Computed values

At the DFT (r2SCAN) level, tetragonal Sn3PdLa in I4mm, No. 107 shows an absorptive part of the interband relative permittivity at 3 eV of 16 and an absorptive part of the interband relative permittivity at 5 eV of 7.5.
At the DFT (r2SCAN) level, Sr3Th2UN6 in C2/m shows a 6d orbital population per Th atom (occupied states) of 1.8, an occupied Th 6d band center relative to the Fermi level of -3.63 eV, a 5f orbital population per Th atom (occupied states) of 0.6, an occupied Th 5f band center relative to the Fermi level of -3.00 eV, a 6d orbital population per U atom (occupied states) of 1.9 and an occupied U 6d band center relative to the Fermi level of -3.95 eV.
According to r2SCAN shifted to the HSE06 gap, Sr2CuO2Cl2 in I4/mmm has a real part of the refractive index at 589 nm with the electric field perpendicular to c of 2.17 and a refractive index n in the crystallographic c direction at λ = 589 nm of 1.81.
At the DFT (r2SCAN) level, orthorhombic CoSrGe2 in Cmcm, No. 63 shows a mean Bader basin volume V_Bader of Sr of 18.9 Å³, a mean Bader basin volume V_Bader of Co of 14.8 Å³ and a mean Bader basin volume V_Bader of Ge of 21.9 Å³.